Calculated properties

We ran PW6B95-D3(BJ)//ωB97X-D3(BJ) on the gas-phase ligand exchange MoOCl3 + Si2H6 → MoH(O)Cl2 + SiH3SiH2Cl (remark: not checked against measurements) and found that its enthalpy of activation at 298 K (doublet pathway, from separated reactants) is 49.6 kJ mol⁻¹. When the gas-phase reaction Si2Cl6 + NH3 → SiCl3(NH2) + SiHCl3 is calculated with PBE0-D3(BJ) (remark: not checked against measurements; the barrier from the reactants' complex may be much higher), the enthalpy of activation at 298 K (one step, relative to separated reactants) is 120.5 kJ mol⁻¹ and the entropy of activation at 298 K and 1 bar (elementary step, from separated reactants) is -132 J/(mol K). We ran CCSD(T)//PBE0-D3(BJ) on the gas-phase reaction TeHPh → Te + C6H6 (remark: not checked against measurements; the products need a change of spin) and found that its one-step enthalpic barrier at 298 K is 131.5 kJ mol⁻¹. We ran ωB97M-V//PBE0-D3(BJ) on the gas-phase reaction SiH2Br2 + NH3 → SiH2Br(NH2) + HBr (remark: not checked against measurements; the barrier from the reactants' complex may be much higher) and found that its enthalpy of activation at 298 K (one step, relative to separated reactants) is 23.9 kJ mol⁻¹, its apparent Gibbs free energy barrier of the single step at 298 K and 1 bar, relative to infinitely separated reactants is 69 kJ mol⁻¹, its apparent Gibbs free energy barrier of the single step at 500 K and 1 bar, relative to infinitely separated reactants is 100 kJ mol⁻¹ and its apparent Gibbs free energy barrier of the single step at 700 K and 1 bar, relative to infinitely separated reactants is 132 kJ mol⁻¹. We ran PBE0-D3(BJ)//ωB97X-D3(BJ) (ωB97X-V for some structures) on the gas-phase reaction MoOF4 + SiH3OH → Mo(OSiH3)(OH)F4 (second reactant: a molecular model of a lone silanol, in its smallest model; surface modeled: silica) (remark: not checked against measurements) and found that its ΔH‡(298 K) relative to separated reactants on the singlet surface is 81.2 kJ mol⁻¹. We ran PW6B95-D3(BJ)//ωB97X-D3(BJ) (ωB97X-V for some structures) on the gas-phase reaction MoOF4 + Si(OH)2(OSiH3)2 → MoO(OSi(OH)(OSiH3)2)F3 + HF (second reactant: a molecular model of a geminal silanol; surface modeled: silica) (remark: not checked against measurements) and found that its ΔH‡(298 K) relative to separated reactants on the singlet surface is 5.6 kJ mol⁻¹. We ran ωB97M-V//ωB97X-D3(BJ) on the gas-phase abstraction Ru(dmbd)(CO)3 + OH → Ru(CH3C(CH2)C(CH2)CH2)(CO)3 + H2O (dmbd: 2,3-dimethylbutadiene) (remark: this method missed its lab check on activation energies) and found that its enthalpy of activation at 298 K (doublet pathway, from separated reactants) is -3.4 kJ mol⁻¹. When the gas-phase reaction Sn(iBu)4 → SnH(iBu)3 + Me2C=CH2 is calculated with ωB97M(2)//PBE0-D3(BJ) (remark: not checked against measurements), the one-step enthalpic barrier at 298 K is 295.3 kJ mol⁻¹. When the gas-phase reaction between PtCl2(CO)2 and CH3 yielding PtCl(CO)2 and CH3Cl by abstraction is calculated with ωB97M-V//ωB97X-D3(BJ) (remark: this method missed its lab check on activation energies; strong spin-orbit coupling is left out), the enthalpy of activation at 298 K (doublet pathway, from separated reactants) is 52.3 kJ mol⁻¹. When the gas-phase reaction TaHI4 → TaI3 + HI is calculated with ωB97M(2)//ωB97M-V (remark: not checked against measurements; the saddle lies below the separated products; the products need a change of spin), the one-step enthalpic barrier at 298 K is 236.9 kJ mol⁻¹. When the gas-phase reaction Zn(acac)2 + HF → ZnF(acac) + Hacac (acac: acetylacetonato) is calculated with ωB97M(2)//PBE0-D3(BJ) (remark: not checked against measurements; the saddle lies below the separated products; the barrier from the reactants' complex may be much higher), the enthalpy of activation at 298 K (one step, relative to separated reactants) is 11.6 kJ mol⁻¹. When the metathesis reaction TaCl5 + SiH2Cl2 → TaHCl4 + SiHCl3 in the gas phase is calculated with CCSD(T)//ωB97X-D3(BJ) (remark: not checked against measurements; its basis overbinds saddles with such heavy atoms, so the barrier is probably too low), the ΔH‡(298 K) relative to separated reactants on the singlet surface is 67.0 kJ mol⁻¹. When the gas-phase reaction ReO3Me + HF → ReO3F + CH4 is calculated with r²SCAN-D4//PBE0-D3(BJ) (remark: not checked against measurements; the barrier from the reactants' complex may be much higher), the enthalpy of activation at 298 K (one step, relative to separated reactants) is 104.9 kJ mol⁻¹. We ran r²SCAN-D4//ωB97X-D3(BJ) on the gas-phase protolysis Ru(CH3)Cp(CO)2 + CH3OH → Ru(CH3O)Cp(CO)2 + CH4 (remark: the same calculation in ωB97M-V missed its lab check on activation energies) and found that its ΔH‡(298 K) relative to separated reactants on the singlet surface is 174.1 kJ mol⁻¹. We ran PBE0-D3(BJ)//ωB97X-D3(BJ) on the gas-phase reaction WF6 + SiH(NH2)3 → WHF5 + SiF(NH2)3 (second reactant: a molecular model of a hydride on nitride; surface modeled: silicon nitride) (remark: not checked against measurements; part of the path wasn't followed, so the barrier may be higher) and found that its ΔH‡(298 K) relative to separated reactants on the singlet surface is 45.6 kJ mol⁻¹. We ran PBE0-D3(BJ) on the gas-phase reaction V(NEt2)4 → VH(NEt2)3 + EtN=CHMe (remark: not checked against measurements) and found that its one-step enthalpic barrier at 298 K is 206.1 kJ mol⁻¹ and its ΔS^‡ for one step at 298 K, 1 bar is -17 J/(mol K). We ran ωB97M-V//PBE0-D3(BJ) on the gas-phase reaction AsH2(NHtBu) → AsH2(NH2) + Me2C=CH2 (remark: not checked against measurements) and found that its one-step enthalpic barrier at 298 K is 284.4 kJ mol⁻¹, its activation Gibbs energy ΔG‡ at 298 K and 1 bar for a single step is 283 kJ mol⁻¹, its activation Gibbs energy ΔG‡ at 500 K and 1 bar for a single step is 283 kJ mol⁻¹ and its activation Gibbs energy ΔG‡ at 700 K and 1 bar for a single step is 282 kJ mol⁻¹. When the gas-phase reaction Ru(EtCp)2 + NH3 → Ru(EtCp)(NH2) + EtCpH is calculated with r²SCAN-D4//PBE0-D3(BJ) (remark: not checked against measurements; the saddle lies below the separated products; the barrier from the reactants' complex may be much higher), the enthalpy of activation at 298 K (one step, relative to separated reactants) is 190.5 kJ mol⁻¹. When the gas-phase reaction SeH(OtBu) → SeH(OH) + Me2C=CH2 is calculated with PBE0-D3(BJ) (remark: not checked against measurements), the one-step enthalpic barrier at 298 K is 207.6 kJ mol⁻¹ and the ΔS^‡ for one step at 298 K, 1 bar is 15 J/(mol K). When the gas-phase reaction SiH3OC(CF3)(CHC(CF3)(O)) → SiHOC(CF3)(CHC(CF3)(O)) + H2 is calculated with RPBE//ωB97M-V (remark: the same calculation in ωB97M-V missed its lab check on main-group barriers), the enthalpy barrier at 298 K for one step is 223.3 kJ mol⁻¹. When the gas-phase reaction Co(iPr-amd)2 → Co(iPr-amd)(CH3) + CH3CH(CH3)NCNCH(CH3)CH3 (iPr-amd: N,N'-diisopropylacetamidinate) is calculated with r²SCAN-D4//PBE0-D3(BJ) (remark: the same calculation in ωB97M-V missed its lab check on main-group barriers; the saddle lies below the separated products; a bond opens before this saddle, over an unknown barrier), the enthalpy barrier at 298 K for one step is 210.2 kJ mol⁻¹. We ran r²SCAN-D4//ωB97X-D3(BJ) on the gas-phase oxidative addition Ru(Me-amd)2(CO) + NH3 → RuH(Me-amd)2(NH2)(CO) (Me-amd: N,N'-dimethylacetamidinate) (remark: the same calculation in ωB97M-V missed its lab check on activation energies) and found that its ΔH‡(298 K) relative to separated reactants on the singlet surface is 60.3 kJ mol⁻¹. We ran rev-vdW-DF2//PBE0-D3(BJ) on the gas-phase reaction Sc(Me-amd)Cp2 → Sc(CH3NC(CH2)NCH3)Cp + CpH (Me-amd: N,N'-dimethylacetamidinate) (remark: the same calculation in ωB97M-V missed its lab check on main-group barriers; the saddle lies below the separated products) and found that its enthalpy barrier at 298 K for one step is 190.4 kJ mol⁻¹. When the metathesis reaction BBr3 + Zn(C2H5)2 → BBr2CH2CH3 + Zn(C2H5)Br in the gas phase is calculated with r²SCAN-D4//ωB97X-D3(BJ) (remark: not checked against measurements), the ΔH‡(298 K) relative to separated reactants on the singlet surface is 2.5 kJ mol⁻¹. We ran ωB97M(2)//PBE0-D3(BJ) on the gas-phase reaction Si(OiPr)4 + NH3 → Si(NH2)(OiPr)3 + iPrOH (remark: not checked against measurements; the barrier from the reactants' complex may be much higher) and found that its enthalpy of activation at 298 K (one step, relative to separated reactants) is 126.2 kJ mol⁻¹. We ran PBE0-D3(BJ) on the gas-phase reaction HfI4 + H2S → HfI3(SH) + HI (remark: not checked against measurements; the barrier from the reactants' complex may be much higher) and found that its enthalpy of activation at 298 K (one step, relative to separated reactants) is 50.6 kJ mol⁻¹ and its entropy of activation at 298 K and 1 bar (elementary step, from separated reactants) is -131 J/(mol K). When the gas-phase reaction GaH2(NHMe) → GaH3 + HN=CH2 is calculated with ωB97M(2)//PBE0-D3(BJ) (remark: not checked against measurements), the one-step enthalpic barrier at 298 K is 163.9 kJ mol⁻¹. We ran r²SCAN-D4//ωB97X-D3(BJ) on the gas-phase oxidative addition Pt(CH3)2(cod) + NH3 → PtH(CH3)2(NH2)(cod) (cod: 1,5-cyclooctadiene) (remark: the same calculation in ωB97M-V missed its lab check on activation energies) and found that its ΔH‡(298 K) relative to separated reactants on the singlet surface is 188.4 kJ mol⁻¹. We ran r²SCAN-D4//PBE0-D3(BJ) on the gas-phase reaction InH3 + H2O → InH2(OH) + H2 (remark: not checked against measurements; the barrier from the reactants' complex may be much higher) and found that its enthalpy of activation at 298 K (one step, relative to separated reactants) is 27.1 kJ mol⁻¹. We ran ωB97M(2)//PBE0-D3(BJ) on the gas-phase reaction As(NMe2)3 + NH3 → As(NH2)(NMe2)2 + HNMe2 (remark: not checked against measurements; the barrier from the reactants' complex may be much higher) and found that its enthalpy of activation at 298 K (one step, relative to separated reactants) is 134.8 kJ mol⁻¹. When the gas-phase reaction Al(CH3CH(CH2)CH3)2(acac) → AlH(CH3CH(CH2)CH3)(acac) + CH3C(CH2)CH3 (acac: acetylacetonate) is calculated with optB88-vdW//PBE0-D3(BJ) (remark: the same calculation in ωB97M-V missed its lab check on main-group barriers), the enthalpy barrier at 298 K for one step is 178.2 kJ mol⁻¹. When the gas-phase reaction Hf(N(CH3)2)3Cp → Hf(CH3NCH2)(N(CH3)2)Cp + HN(CH3)2 is calculated with r²SCAN+rVV10//PBE0-D3(BJ) (remark: the same calculation in ωB97M-V missed its lab check on main-group barriers; the saddle lies below the separated products), the enthalpy barrier at 298 K for one step is 125.5 kJ mol⁻¹.